r2SCAN predicts that ScNiAs in P-62m, no. 189 has a bulk modulus B_0 of 135 GPa.
r2SCAN predicts that tetragonal ZrOS has a bulk modulus B_0 of 179 GPa.
r2SCAN+rVV10 gives LaPdSb in F-43m, no. 216 a bulk modulus B_0 of 86 GPa.
r2SCAN predicts that VMoB4 in R-3m has a bulk modulus B_0 of 304 GPa.
PBE gives V4MoC5 in P-6m2, no. 187 a bulk modulus B_0 of 311 GPa.
PBE predicts that Pr2Co9B6 in R-3m, no. 166 has a bulk modulus B_0 of 195 GPa.
PBE gives TbRhIn in P-62m, no. 189 a bulk modulus B_0 of 98 GPa.
PBE gives NaAlH4 in C2, no. 5 a bulk modulus B_0 of 10 GPa.
r2SCAN predicts that VMo9 in P4/m, no. 83 has a bulk modulus B_0 of 266 GPa.
PBE gives V2CP MAX phase in P63/mmc a bulk modulus B_0 of 227 GPa.
r2SCAN+rVV10 gives Cs3Mg2ZnBi3 in Cmme, no. 67 a bulk modulus B_0 of 20 GPa.
r2SCAN+rVV10 gives BaNbO2N in P4mm a bulk modulus B_0 of 122 GPa.